{"formula": "Si0.5Ge0.5(100) (2×1) reconstruction with one H on each atom of the dimers", "case": "etch step (*Ge)(*GeH)(*Si)SiH + HF(g) + HF(g) → (*Ge)(*GeH)(*Si)SiF + HF(g) + H2(g) (HF replacing H, with a second HF as the proton's relay), Si site with initial d(Si–H) = 1.49 Å, d(Si–Si) = 2.36 Å, d(Si–Ge) = 2.40, 2.45 Å, 1.22 nm² supercell", "xc": "RPBE//r²SCAN+rVV10", "remark": "r2SCAN+rVV10 missed its lab check on barriers; one random arrangement of the alloy", "activation barrier (from the adsorbed state) [eV]": 1.17, "transition-state energy (relative to the separated reactants) [eV]": 1.15, "reverse barrier (from the adsorbed products) [eV]": 2.05}
{"formula": "a-InGaZnO (In:Ga:Zn = 10:1:1)", "case": "In atom (with a share of the trapped electrons; neighbours O at 2.11, 2.14, 2.26 and 2.27 Å; nearest metal In at 3.11 Å; 1.75 Å from the defect) at an O vacancy holding one H (charge -1; as H on metal; the missing O was bonded to 4 In; nearest metals In at 1.7 Å, In at 1.9 Å, In at 2.2 Å, In at 3.1 Å and In at 3.7 Å)", "xc": "r2SCAN", "remark": "such values missed their lab check, which had only other elements; a learned potential made the glass; it may ionize in a larger cell; metals trap two of the electrons, and in HSE06 such forms are almost never as stable as charge +1", "quadrupole coupling C_Q of ¹¹⁵In [MHz]": 317, "field-gradient asymmetry η": 0.71}
{"formula": "hydroxylated MgO(111) (bridging OH coverage 13.1 nm⁻²)", "case": "reaction OH* + aniline → NHPh* + H2O (surface group's replacement), surface cell area 0.91 nm²", "xc": "r²SCAN+rVV10", "zero-point correction to the activation barrier (from the adsorbed state) [eV]": -0.08, "zero-point correction to the transition-state energy (relative to the separated reactants) [eV]": -0.08, "zero-point correction to the adsorption energy before reaction [eV]": 0.01}
{"formula": "the gas-phase reaction SnMe(NMe2)3 → Sn(NMe2)3 + Me", "xc": "ωB97M-V//PBE0-D3(BJ)", "bond dissociation enthalpy at 298 K [kJ/mol]": 269.1, "Gibbs energy of reaction at 298 K and 1 bar [kJ/mol]": 224, "Gibbs energy of reaction at 500 K and 1 bar [kJ/mol]": 191, "Gibbs energy of reaction at 700 K and 1 bar [kJ/mol]": 159}